Compound; Space group; System; Functional; Remark; γ_surf [J/m2]
NiAs-type CrSb (11-20) surface; -; 4.0 Å slab; PET-OMat-S (machine-learned potential); -; 0.73
ordered Cd0.25Zn0.75O (11-20) surface; P3m1, #156; 6.7 Å slab; GGA-PBE; -; 0.70
ZnSiN2; R-3m; (11-20) surface, 7.1 Å film; MACE-MPA-0 (machine-learned potential); -; 1.54
ordered Mg0.5Zn0.5O (10-10) surface; R-3m, #166; 5.3 Å slab; MACE-MPA-0 (machine-learned potential); -; 1.47
TaW5; P2/m; (100) surface, 8.2 Å film; PET-OMat-S (machine-learned potential); -; 3.66
GaAl2P3; P3m1; (11-20) surface, 7.7 Å film; GGA-PBE; doubtful: it includes the strain energy of another functional's geometry; 0.83
ordered Ga0.5Al0.5P (11-20) surface; P3m1, #156; 7.8 Å slab; GGA-PBE; -; 0.72
L11 NiCu (10-10) surface; -; 6.4 Å slab; LDA; doubtful: it includes the strain energy of another functional's geometry; 2.57